DFT results

Calculations on O interstitial near the amorphous HfO2/amorphous InGaZn4O7 interface (site in a-InGaZn4O7 at 4.0 Å from interface no. 2, bound to 1 O in the +2 state and to 4 Zn in the -2 state) with HSE06 (remark: one site in one model; not converged with the cell's size; this method missed its lab check) yield a transition level above valence band of amorphous InGaZn4O7 (+2/+1) of 1.10 eV, a transition level below conduction band of amorphous InGaZn4O7 (+2/+1) of 1.37 eV, a transition level above valence band of amorphous HfO2 (+2/+1) of 1.13 eV, a transition level below conduction band of amorphous HfO2 (+2/+1) of 4.42 eV, a transition level above valence band of amorphous InGaZn4O7 (+1/0) of 1.25 eV and a transition level below conduction band of amorphous InGaZn4O7 (+1/0) of 1.22 eV.